interstitial hydrogen in amorphous gallium zinc oxide (Ga:Zn = 1:1) by DD-PBE0 (remark: a learned potential made the glass; the activation energy is too high, to judge by measurements) => standard deviation over samples of the long-range migration barrier from the deepest site (charge +1) 0.08 eV
α-PbO₂-like TiO₂ with Ce occupying 3 of the Ti sites in 8 formula units, single SQS, zero stress, space group P1 by r²SCAN+rVV10 (remark: not checked against measurements; the α-PbO2-type cell is partly reconstructed; the α-PbO2-type cell's phonons weren't tested) => mean bond length of Ce 2.246 Å, effective coordination number of Ce 5.9, mean bond length of Ti 1.908 Å, effective coordination number of Ti 4.7
reaction Al(CH3)2Cl* → Al(CH3)2* + Cl* on Al-terminated θ-CuAl2(001) precovered with 6.8 CH3 per nm², supercell area of 1.46 nm² by harmonic transition-state theory on RPBE//rev-vdW-DF2 (remark: the surface itself rearranges; the layer rearranges into a higher form than its reference, and a lower one may exist; the saddle is mainly another motion than the bond's breaking; the reactant is unbound in this method, so this means little) => log10 of the forward rate constant in s⁻¹ (200 °C) -11.4, log10 of the forward rate constant in s⁻¹ (300 °C) -7.5, log10 of the forward rate constant in s⁻¹ (400 °C) -4.8
amorphous oxide with a metal composition of In:Ga:Zn = 1:3:6, O atom (of a hydroxyl; neighbours Zn at 2.03 Å (which has 4 O), Zn at 2.11 Å (5 O), In at 2.28 Å (5 O); H at 1.002 Å; 1.0 Å from the defect) at interstitial H (charge +1; as a hydroxyl; nearest metals Zn at 2.4 Å, Zn at 2.5 Å, Zn at 2.7 Å, Ga at 2.9 Å and In at 2.9 Å) by LAK ΔSCF on r²SCAN geometries (remark: a learned potential made the glass; without the cell's charged background, about 0.2 eV higher per unit of positive charge) => core-level O 1s binding-energy shift (relative to its element's mean in the defect-free film) 1.51 eV